DFT results

crystal, space group, case, method, result
RbKCuBr4, P21/m, -, r²SCAN+U+rVV10, formation energy -1.31 eV per atom
GaCo2YC, "Cmcm, orthorhombic", -, r2SCAN, resistivity times mean free path along worst axis 26.4 ×10⁻¹⁶ Ω m²
Tl2Hg2Te, "R-3m, rhombohedral", -, HSE06, calculated band gap with spin-orbit coupling 0.00 eV
NpO5Se, "P21/m, monoclinic", -, r²SCAN+rVV10, mean Bader basin volume (Np) 14.3 Å³; mean Bader basin volume (Se) 15.7 Å³; mean Bader basin volume (O) 14.4 Å³
Co2MgSrGe2, "P-3m1, trigonal", -, r2SCAN, states at the Fermi level per eV per atom of its element (Sr 4d) 0.31; states at the Fermi level per eV per atom of its element (Co 3d) 0.87; states at the Fermi level per eV per atom of its element (Ge 4s) 0.025; states at the Fermi level per eV per atom of its element (Ge 4p) 0.32
Fe3Ni2P6TeO24, "R3, rhombohedral", -, r²SCAN+U, net magnetic moment 0.00 μB per atom
Hg2RbF5, "Cmcm, orthorhombic", -, r2SCAN, electron density of states mass 0.53 m_e; effective density of conduction states at 300 K 9.7e+18 per cm³; distance to the next conduction band 1.05 eV; hole mass 3.0 m_e; hole density of states mass 7.6 m_e; effective density of valence states at 300 K 5.2e+20 per cm³
CoAg2Br4, "I-42m, tetragonal", -, r²SCAN+U+rVV10, mean Bader charge (Ag) 0.52 e; mean Bader charge (Co) 1.08 e; mean Bader charge (Br) -0.53 e
CsOsP2O8, "P-3, trigonal", -, r2SCAN, mean Bader basin volume (Cs) 37.4 Å³; mean Bader basin volume (Os) 10.5 Å³; mean Bader basin volume (P) 2.9 Å³; mean Bader basin volume (O) 15.8 Å³
MgK2SiO4, "Pca21, orthorhombic", -, HSE06, calculated least direct gap 5.88 eV; calculated band gap with spin-orbit coupling 5.88 eV
V2CoRh5, Pbam, -, r2SCAN, nearest neighbours (V–Rh) 2.56 Å; nearest neighbours (Co–Rh) 2.58 Å
La2AgSb, P4/mmm, -, r²SCAN+rVV10, unscreened plasma energy of free electrons 3.40 eV; least unscreened plasma energy over polarisations 3.20 eV; lowest plasmon 12.09 eV; sunlight absorbed by an opaque piece 49 %; daylight through a 10 nm film 35 %; width of hyperbolic range 0.00 eV
Sr(NO3)2, Fdd2, -, r²SCAN with spin–orbit coupling, valence spin splitting 6 meV; conduction spin splitting 1 meV
Al3Zn5, "R-3m, rhombohedral", -, r2SCAN, colour CIELAB (L*) 90; colour CIELAB (a*) 3; colour CIELAB (b*) -5; colour CIELAB (C*) 5
InPt6Nb, "P4/mmm, tetragonal", -, r2SCAN, permittivity at 633 nm (ε1) 14; permittivity at 633 nm (ε2) 37
PuNp3K4S8, "R-3m, rhombohedral", recoil-free γ-ray resonance absorption by neptunium-237, r²SCAN+rVV10, isomer shift against NpAl2 (Np) 22 mm/s